Calculated properties

DD-r2SCANH gives B replacing Al (B_Al) in In3Ga3Al2N8 in C222, #21 (1 out of 4) a calculated widest gap near the Fermi level of 2.524 eV and a calculated gap between filled and empty levels of 2.524 eV.

HSE06 predicts that BaSr2Mn2Si4O14 in C2, #5 has a calculated widest gap near the Fermi level of 3.638 eV, a calculated gap between filled and empty levels of 3.638 eV and a largest spin moment on one atom of 3.484 μB.

HSE06 gives Ag replacing Mg (Ag_Mg) (next to 5 S and 1 Se) in Mg4Pb4S7Se in C2/m, #12 (1 out of 8) a calculated widest gap near the Fermi level of 1.092 eV and a calculated gap between filled and empty levels of 0.000 eV.

HSE06+D3(BJ) predicts that Ag replacing Cd (Ag_Cd) in CdHg5S6 in P1, #1 (1 out of 4) has a calculated widest gap near the Fermi level of 1.241 eV, a calculated gap between filled and empty levels of 0.596 eV, a net spin moment of the cell of 1 μB and a largest spin moment on one atom of 0.233 μB.

r2SCAN gives a neutral vacancy on the Zn sublattice (V_Zn) (site 3 of 3) in CdZn6S7 in C2, #5 (cell size N_atoms = 28) (remark: doubtful: the moment doesn't fit the electron count, so bands are partly filled on this k-mesh) a calculated widest gap near the Fermi level of 2.383 eV and a calculated gap between filled and empty levels of 0.000 eV.

DD-r2SCANH predicts that Sb replacing Se (Sb_Se) (next to 2 Mg and 2 Zn) in Mg3Zn3S4Se2 in Cm, #8 (1 out of 6) has a calculated widest gap near the Fermi level of 2.045 eV, a calculated gap between filled and empty levels of 2.045 eV, a net spin moment of the cell of 1 μB and a largest spin moment on one atom of 0.506 μB.

HISS+SOC predicts that a neutral Sb-on-As antisite defect (Sb_As) (site 2 of 6) in Ga3AlAs3Sb in R3m, #160 (cell size N_atoms = 48) has a calculated widest gap near the Fermi level of 0.534 eV and a calculated gap between filled and empty levels of 0.534 eV.

PBE0-1/3 gives a neutral Se vacancy (site 1 of 4) in Mg2PbSnSe4 in Pmm2 (32-atom cell) a calculated widest gap near the Fermi level of 1.630 eV and a calculated gap between filled and empty levels of 1.630 eV.

M08-HX gives ordered HgSe0.2Te0.8 in Cm, #8 a calculated widest gap near the Fermi level of 2.152 eV and a calculated gap between filled and empty levels of 2.152 eV.

LDA gives the neutral H interstitial (H_i) in GaAl5As6 in Pmm2, #25 (cell size N_atoms = 24) a calculated widest gap near the Fermi level of 1.324 eV and a calculated gap between filled and empty levels of 0.000 eV.

r2SCAN predicts that a neutral vacancy on the Hg sublattice (V_Hg) (site 3 of 3) in Hg3Zn5S7Se in P3m1, #156 (cell size N_atoms = 48) (remark: doubtful: the moment doesn't fit the electron count, so bands are partly filled on this k-mesh) has a calculated widest gap near the Fermi level of 0.839 eV and a calculated gap between filled and empty levels of 0.000 eV.

HSEsol predicts that Cu2MoO5 in C2/m, #12 (remark: doubtful) has a calculated widest gap near the Fermi level of 2.697 eV.

HSE06 predicts that K2N2O5 in P1, #1 has a calculated widest gap near the Fermi level of 4.301 eV and a calculated gap between filled and empty levels of 4.301 eV.

mBJ predicts that rutile-type ZrO2 has a calculated widest gap near the Fermi level of 4.505 eV and a calculated gap between filled and empty levels of 4.505 eV. As measured, ZrO2 (phase not stated) has a band gap of 5.8 eV (indirect).

HSE06 gives Cu5Si10Ge2P13 in Cm (far pair) a calculated widest gap near the Fermi level of 0.272 eV and a calculated gap between filled and empty levels of 0.272 eV.

HSE06 predicts that Cl replacing Te (Cl_Te) (site 2 of 3) in Cd6SeTe5 in C2, #5 (1 out of 15) has a calculated widest gap near the Fermi level of 0.809 eV and a calculated gap between filled and empty levels of 0.000 eV.

DD-r2SCANH gives S replacing I (S_I) in ordered CsBr0.6I0.4 in C2/m, #12 (1 out of 6) (remark: doubtful) a calculated widest gap near the Fermi level of 4.427 eV.

PBEsol+U gives P replacing O (P_O) in H2MnOCl2 in Pnma, #62 (12.5% P doping) (remark: doubtful) a calculated widest gap near the Fermi level of 1.923 eV.

HSE06 predicts that a neutral vacancy on the Ag sublattice (V_Ag) in AgCuHgGeTe4 in I-4, #82 (cell size N_atoms = 32) has a calculated widest gap near the Fermi level of 0.320 eV and a calculated gap between filled and empty levels of 0.000 eV.

RS-DDH gives In3Al2P4Sb in Cm a calculated widest gap near the Fermi level of 0.989 eV and a calculated gap between filled and empty levels of 0.989 eV.

rSCAN predicts that AlB4N5 in I-4, #82 has a calculated widest gap near the Fermi level of 4.542 eV and a calculated gap between filled and empty levels of 4.542 eV.

PBEsol predicts that Bi replacing Te (Bi_Te) in Cs2PdSeTe in Cm, #8 (1 out of 7) (remark: doubtful) has a calculated widest gap near the Fermi level of 0.525 eV.

GW (G0W0 from r2SCAN) predicts that a neutral S-on-Te antisite defect (S_Te) (site 1 of 2) in Li2In2STe3 in C2, #5 (cell size N_atoms = 32) has a calculated widest gap near the Fermi level of 2.429 eV and a calculated gap between filled and empty levels of 2.429 eV.

HSE06 predicts that Pb3SnSSe3 in Pmm2 has a calculated widest gap near the Fermi level of 0.381 eV and a calculated gap between filled and empty levels of 0.381 eV.